Computed values

At the GW (G0W0 from PBE) level, 2H-silicon carbide [P6₃mc, no. 186] (-2% biaxial strain in the (11-20) plane) shows a calculated energy band gap of 3.0 eV. Experiment gives unstrained SiC (2H, P63mc) a band gap of 3.2 eV.
According to DFT-PBEsol, the sodium lithium niobium oxide NaLiNb₂O₆ [R3, no. 146] (-3.6% biaxial strain in the (0001) plane) has a calculated energy band gap of 3.2 eV.
According to DFT-PBE, Hg₂Sn₂SeTe₃ [P4/mmm, no. 123] has a calculated energy band gap of 0.0 eV.
At the TPSS level, HfZrO₄ (HZO) [P4̄m2, no. 115] shows a calculated energy band gap of 4.4 eV.